DFT results

According to r2SCAN, B1 Cd1 Ga1 O4 (space group No. 82) has an electron effective mass of 0.37 m0.

According to r2SCAN, As2 Co1 La1 Pd1 (space group No. 129) has an elastic shear modulus of 61.0 GPa, a Young's modulus of elasticity of 158 GPa, a lateral contraction ratio ν of 0.29, a crystal density of 8.44 g/cm3, a bulk modulus of elasticity of 128 GPa and a universal anisotropy index A^U of 0.15.